Computed values

Task: estimate the MACE-MPA-0 (machine-learned potential) result for a neutral copper-on-selenium antisite (next to 2 Cu and 2 Pd) in PdCu₂Se₄ (space group #74) (28-atom cell, μi = μi(pure element)).
Answer: defect formation enthalpy ΔHf 1.40 eV

Q: What does DFT-LDA give for a neutral In vacancy (5-fold site) in a sheet of In2SSeTe (35-atom cell, from the pure elements) (remark: doubtful: it includes the strain energy of another functional's geometry)?
A: The defect formation enthalpy ΔHf is 1.06 eV.